[r2SCAN] Cs₆CaV₂O₈Te in P3̄m1, No. 164: theoretical density = 3.83 g/cc, energy relative to the most stable decomposition products = -24 meV atom⁻¹, cohesive energy per atom = 4.62 eV/atom
[r2SCAN] Ca₄Ga in Pbcm, No. 57: theoretical density = 2.11 g/cc, energy relative to the most stable decomposition products = 52 meV atom⁻¹, cohesive energy per atom = 2.45 eV/atom, DOS at the Fermi level = 0.67 per eV per atom
[r2SCAN] Cu4GaTi3Ru4O24 in Immm: theoretical density = 5.69 g/cc, energy relative to the most stable decomposition products = 65 meV atom⁻¹, cohesive energy per atom = 5.00 eV/atom, DOS at the Fermi level = 0.30 per eV per atom
[r2SCAN+rVV10] Sr₃C₁₄O₃ in P1̄, No. 2: theoretical density = 3.49 g/cc, energy relative to the most stable decomposition products = 86 meV atom⁻¹, cohesive energy per atom = 6.94 eV/atom, DOS at the Fermi level = 0.13 per eV per atom
[r2SCAN] kyawthuite (BiSbO4) in C2/c: theoretical density = 8.31 g/cc, energy relative to the most stable decomposition products = -73 meV atom⁻¹, cohesive energy per atom = 4.21 eV/atom
[r2SCAN] CaAu3Ta9Nb2O30 in R3: theoretical density = 8.72 g/cc, cohesive energy per atom = 6.80 eV/atom
[HSE06] KTaW₃O₁₂ in R3̄, No. 148: theoretical density = 5.84 g/cc, energy relative to the most stable decomposition products = 10 meV atom⁻¹
[PBEsol] Li2Ti9N12 in C2/m: theoretical density = 4.47 g/cc, energy relative to the most stable decomposition products = 127 meV atom⁻¹, DOS at the Fermi level = 0.24 per eV per atom
[r2SCAN] NiCu₃₁Ge₄ in Pm, No. 6: theoretical density = 9.04 g/cc, energy relative to the most stable decomposition products = 34 meV atom⁻¹, cohesive energy per atom = 3.89 eV/atom, DOS at the Fermi level = 0.32 per eV per atom
[r2SCAN] eta-AlF₃: theoretical density = 2.50 g/cc, energy relative to the most stable decomposition products = 20 meV atom⁻¹, cohesive energy per atom = 5.41 eV/atom [expt.: AlF3 (R-3c): cohesive energy = 2067.5 kJ/mol (298 K, enthalpy of atomisation at 298.15 K); AlF3 (trigonal, R-3c): density = 3.1 g/cm³]
[PBEsol] Ti₈Mo₃Ge₄C₉ in R3̄m, No. 166: theoretical density = 6.33 g/cc, energy relative to the most stable decomposition products = 80 meV atom⁻¹, DOS at the Fermi level = 0.29 per eV per atom
[r2SCAN+rVV10] B3AsP2 in Cmc21: theoretical density = 3.83 g/cc, energy relative to the most stable decomposition products = 19 meV atom⁻¹, cohesive energy per atom = 5.20 eV/atom